Calculated properties

formula	method	remark	log10 of the rate per molecule in s⁻¹ under 100 Pa of the co-reactant (200 °C)	log10 of the rate per molecule in s⁻¹ under 100 Pa of the co-reactant (300 °C)	log10 of the rate per molecule in s⁻¹ under 100 Pa of the co-reactant (400 °C)
the gas-phase reaction Ru(EtCp)Et(CO)2 + H2 → Ru(EtCp)H(CO)2 + C2H6	transition-state theory on r2SCAN-D4//PBE0-D3(BJ)	not checked against measurements; oxidative addition wasn't searched	-15.1	-11.7	-9.4